First-principles data

Within rev-vdW-DF2, substrate-free 1L 2H-MoTe2 with one Bi adatom (remark: not checked against measurements) is found to have a ΔE_f (q = 0, solid Bi reference) of 2.32 eV.
Within rev-vdW-DF2, substrate-free 1L 2H-WSe2 with one Mo adatom (remark: the same atoms are lower as another defect; not checked against measurements) is found to have a neutral defect formation energy referenced to bcc Mo of 5.90 eV.
Within rev-vdW-DF2, Y substituting for W adjacent to V_S in free-standing monolayer 2H-WS2 (remark: not checked against measurements) is found to have a formation energy when neutral (from hcp Y, bcc W and α-S) of 3.22 eV.
Cu on Ga's site in free-standing monolayer GaS was studied in HSE06 (remark: a lower bound, as the guest's own compounds aren't counted; not checked against measurements), where its neutral defect formation energy (Ga-rich, Cu from fcc Cu) equals 1.84 eV and its neutral defect formation energy (S-rich, Cu from fcc Cu) equals 0.29 eV.